crystal; symmetry; method; average K Bader charge [e]; average N Bader charge [e]; average H Bader charge [e]; average S Bader charge [e]
KN2H6S; #15; r²SCAN+rVV10; 0.83; -1.17; 0.38; -0.77